Computed values

With r²SCAN+D4, we obtain for trigonal Bi4 Sb2 Te3 (P-3m1) a total magnetic moment per atom of 0.0 μB/atom.

With r²SCAN+rVV10, we obtain for orthorhombic Br5 Ge2 Li1 (Imm2) a total magnetic moment per atom of 0.0 μB/atom.

Calculations on CuZn2Al (P4mm) with PBEsol yield a total magnetic moment per atom of 0.0 μB/atom.

Calculations on Cd2PCl (I-42d) with r²SCAN+rVV10 yield a total magnetic moment per atom of 0.0 μB/atom.